Calculated properties

Compound, Symmetry, Case, Functional, Remark, Top optical phonon [cm-1]
YSc2GaC, "P4/mmm, No. 123", -, SevenNet-l3i5 (machine-learned potential), without LO-TO splitting, 440
Cd3Zn3SeTe5, "P3m1, No. 156", at 1.5 GPa, PET-MAD-S 1.6 (machine-learned potential), without LO-TO splitting, 224
MoTaW4, "Cmmm, No. 65", -, EAM (force field), without LO-TO splitting, 237
LaNiRuSn2, "I-4m2, No. 119", -, HSE12s, without LO-TO splitting, 249
InAlBSb3, "Pmn21, No. 31", -, PET-OMAD-S (machine-learned potential), without LO-TO splitting, 513
HfNbRuZn, "I4/mmm, No. 139", +2.25% shear deformation between [001] and [110], PBEsol, without LO-TO splitting, 217
arsenopyrite-type IrN2, -, +1.5% axial strain in the [100] direction, PBEsol, without LO-TO splitting, 862
VMo3, "P4/mmm, No. 123", -, HSE12, without LO-TO splitting, 307
K3AgTe, P63/m, -, PBEsol, without LO-TO splitting, 226
AuAlS2, "I-42d, No. 122", -, PET-OMat-S+D3(BJ) (machine-learned potential), without LO-TO splitting, 453
SrCaCo4Ge4, "Cmmm, No. 65", -, r2SCAN, without LO-TO splitting, 300
double perovskite Ba2ScSbO6, -, -, PBEsol, without LO-TO splitting, 750
CoPtSe4, "P2/m, No. 10", -1.5% axial strain in the [010] direction, rVV10, without LO-TO splitting, 255
Ti5GaAl4, "P4/mmm, No. 123", -, PET-MAD-S 1.6 (machine-learned potential), without LO-TO splitting, 332
cristobalite-type BAsO4, "I-4, No. 82", +1.2% (110) biaxial strain, PBEsol, without LO-TO splitting, 940
Ca2SeF2, I4/mmm, -, r2SCAN, without LO-TO splitting, 365
Ga2SnTe, "I-42d, No. 122", -, PET-OMat-S (machine-learned potential), without LO-TO splitting, 221
MgCd4SSe4, "R3m, No. 160", -, r2SCAN, without LO-TO splitting, 308
LaLuO3, "P-6m2, No. 187", -, SOGGA, without LO-TO splitting, 626
MoZr2N, "Immm, No. 71", -, PBEsol, without LO-TO splitting, 723
In2AlP2As, "I-4m2, No. 119", -1.6% (001) biaxial strain, PBEsol, without LO-TO splitting, 404
Ra2YBiO6, "C2/m, No. 12", -, PET-MAD-S 1.6 (machine-learned potential), without LO-TO splitting, 634
HfZr2C3, "P3m1, No. 156", +0.8% (0001) biaxial strain, r2SCAN, without LO-TO splitting, 669
Mg2ZnN2, "I4/mmm, No. 139", -1% axial strain in the [100] direction, PBEsol, without LO-TO splitting, 719
Li2NaNbSe4, "I-42m, No. 121", -, PBEsol, "doubtful: the cells may differ in a second way, such as a distortion that only some of them made, so their differences needn't come from the stated change; without LO-TO splitting", 322
Ba2IrZnN, "P4/mmm, No. 123", "ε = +2% along [110], all other strain components zero", HSE06, without LO-TO splitting, 789
YAu5As, "P4/mmm, No. 123", -, PBEsol, without LO-TO splitting, 178
ScSnSbTe4, "R3m, No. 160", +1% axial strain in the [0001] direction, r²SCAN+rVV10, without LO-TO splitting, 233
V3Cu2, "I4/mmm, No. 139", -, HSE06, without LO-TO splitting, 321
half-Heusler NbRhSn, -, -, PET-MAD-S 1.6+D3(BJ) (machine-learned potential), without LO-TO splitting, 226
Ru3WO8, Immm, -, SevenNet-l3i5 (machine-learned potential), without LO-TO splitting, 733
Al3GaO6, "Pc, No. 7", +2% axial strain in the [010] direction, PBEsol, without LO-TO splitting, 741